First-principles data

r2SCAN predicts that Pb substituting for W in WAl12 [Im-3] (1 in 4) has a lattice constant a of 7.600 Å, a mean distance from the doped site to its 12 nearest neighbours of 2.965 Å and a change in volume per atom of 2.444 %.

r2SCAN+SOC gives a Cu2Au4Ba3(110) slab [C2/m] (8.5 Å thick layer) a calculated band gap of 0.00 eV.

mBEEF gives a two-dimensional (2D) nanosheet of Sn2CdS3 [Imm2] (1-layer) (remark: doubtful: it includes the strain energy of another functional's geometry) a formation energy of -0.42 eV per atom.

HSE06 gives a V_As⁰ center (site 4 of 4) in AlIn5As4Sb2 [P1] (24-atom simulation cell, with respect to the elemental phases) (remark: doubtful: it includes the strain energy of another functional's geometry) a formation energy of 3.12 eV.

PBEsol gives Cl substituting for O (2-fold site) in NaCdVO4 [Cmcm] (1 in 16) (remark: doubtful: differences from other cells or methods may come from unequal k-meshes, smearings or other settings) a largest spin moment on one atom of 0.630 μB.

r2SCAN gives a Nb_Hf center in Zr3HfN4 [P-6m2] (1 out of 4) a lattice constant a of 3.165 Å, a lattice constant c of 10.95 Å, a mean distance from the doped site to its 6 nearest neighbours of 2.259 Å and a change in volume per atom of -0.600 %.

HSE12 predicts that a Pb_In center (site 2 of 2) in Al4In2N5As [P3m1] (1 out of 8) has a calculated gap between filled and empty levels of 0.000 eV.

PBEsol gives a Ti_Sc center (8-fold site) in Ga2ZnAgSc4 [R-3m] (1 out of 16) a density of states within about 0.4 eV of the Fermi level of 0.737 states/eV per atom, a spin polarisation near the Fermi level of 1.23 % and a largest spin moment on one atom of 0.812 μB.

r2SCAN+SOC predicts that a Pd2Ca2Sr(100) slab [P4/mbm] (15.8 Å thick layer) has a surface energy of 0.67 J/m².

PBEsol gives an AlCu2Ag(110) slab [P4mm] (8.7 Å thick layer) a density of states within about 0.2 eV of the Fermi level of 0.371 states/eV per atom.

r2SCAN predicts that an Al3AgNiPt(11-20) slab [P3m1] (4.3 Å thick layer) has a mean distance to the nearest neighbour of 2.461 Å, a distance between the film's outermost nuclei of 3.009 Å and a shortest distance between two atoms of 2.348 Å.

PBEsol gives GaAu5Ba2 [I4mm] a formation energy of -0.52 eV per atom.